{"compound": "orthorhombic ordered ZrS0.5Se1.5", "space_group": "Pmn21", "method": "r²SCAN+D3(BJ)", "a-axis lattice constant [angstrom]": 3.763, "b-axis lattice constant [angstrom]": 6.502, "unit-cell edge length c [angstrom]": 12.38, "density [g cm⁻³]": 4.951, "average nearest-neighbor distance [angstrom]": 2.624, "average distance from S to its 3 nearest neighbors [angstrom]": 2.562}
{"compound": "Sr2Au2Sb", "space_group": "Immm", "system": "(100) surface, 11.4 Å film", "method": "HSE06", "remark": "doubtful: it includes the strain energy of another functional's geometry", "surface energy per unit area [J/m^2]": 0.6}
{"compound": "Ti2Co6B", "space_group": "Fm-3m", "system": "(111) surface, 12.5 Å film", "method": "r2SCAN", "remark": "doubtful", "computed band-gap energy [eV]": 0.0}
{"compound": "Co2FeAl", "space_group": "Fm-3m", "system": "Ga substituting for Al, 1 in 8", "method": "SevenNet-l3i5 (machine-learned potential)", "ΔE_sub [eV]": 0.6}